## Ni (Fm-3m, no. 225), (335) surface plane, non-reconstructed, misoriented from the (111) plane
r²SCAN+rVV10 on rescaled PBEsol geometries results
remark: not checked against measurements
vacuum work function: 4.7 eV
expt.: Ni (Fm-3m): work function = 5 eV (approximate value, photoelectric)